Computed values

Formula	System	Theory	Remark	Result
hydroxylated wz-ZnO(0001) (5.6 μ-OH nm⁻²)	surface O atom (bonded to H and 2 Zn; accepting an H bond from O; 0.1 Å above the adsorbate-free surface's top heavy atom) beside reacted HF (split into F (on Zn) and H (on O)), coverage 0.92 per nm²	r²SCAN+rVV10	the slab has an unscreened polarization field; other products may be lower	length of the O–H bond 0.96 angstrom; shortest O–Zn bond 2.08 angstrom; O-Zn bond length (max) 2.10 angstrom; H···acceptor distance of the hydrogen bond accepted from O 1.73 angstrom
otherwise H-covered Si(001)-2×1, with one P atom in the nearest like top site that isn't bonded to the site	reaction Ge2H6(g) → GeH3* + GeH3* (dissociative adsorption) at the two atoms of one dimer (bare Si and bare Si), no H on P, 2.36 nm² cell	rev-vdW-DF2//r²SCAN+rVV10	not checked against measurements	adsorption energy before reaction, E(adsorbed) − E(separated) -0.55 eV; energy of reaction, from isolated reactants to product -2.50 eV
gas-phase reaction PH2(SMe) → PH + MeSH	-	transition-state theory on ωB97M(2)//PBE0-D3(BJ)	not checked against measurements; the saddle lies below the separated products; the products need a change of spin	log10[k∞(200 °C)/s⁻¹] -11.7; log10[k∞(300 °C)/s⁻¹] -7.2; log10[k∞(400 °C)/s⁻¹] -4.1
isolated Kr⁰–Ru⁰ atom pair	lowest electronic state found, relative to the separate atoms	scalar-relativistic Hartree-Fock	not checked against measurements	energy relative to the separated atoms at R = 2.4 Å 1.347 eV; energy relative to the separated atoms at R = 2.6 Å 0.788 eV; energy relative to the separated atoms at R = 2.8 Å 0.492 eV; energy relative to the separated atoms at R = 3 Å 0.321 eV; energy relative to the separated atoms at R = 3.25 Å 0.194 eV